| Crystal | System | Method | Remark | Mean bond distance from Al in the top atomic layer to neighbouring host atoms [angstrom] | Mean Al–host bond distance with Al in the 2nd atomic layer [angstrom] | Mean distance from Al in the third atomic layer to its bonded host neighbours [angstrom] | Mean length of the Al atom's bonds to the host (in the fourth atomic layer) [Å] | Mean Al-host bond distance (Al in the 6th atomic layer) [angstrom] | Mean length of the Al atom's bonds to the host (in the top atomic layer, without that site's Cl) [Å] |
|---|---|---|---|---|---|---|---|---|---|
| Cl/Si(110) | neutral Al atom on Si's site, surface cell area 1.25 nm² | r2SCAN+rVV10 | includes the strain of a crowded layer | 2.48 | 2.43 | 2.43 | 2.42 | 2.42 | 2.38 |